DFT results

Mo2BaH8 [Cm] | r²SCAN | 5d-projected local density of states at the Fermi level per eV per barium atom: 0.016 | 4d-projected local density of states at the Fermi level per eV per molybdenum atom: 0.079 | 1s-projected local density of states at the Fermi level per eV per hydrogen atom: 0.004